DFT results

We ran rVV10 on Zr2Sn3S7Se3 (space group Cm) and found that its lowest zone-center optical phonon frequency (negative if imaginary) is 40.66 1/cm.